DFT results

| Compound | Space group | Functional | Remark | Mixing enthalpy with respect to R-3c In2O3 and R-3c Al2O3 [meV atom⁻¹] |
|---|---|---|---|---|
| rhombohedral aluminum indium oxide (AlInO3) | R3c | WC | doubtful: it includes the strain energy of another functional's geometry | 41.83 |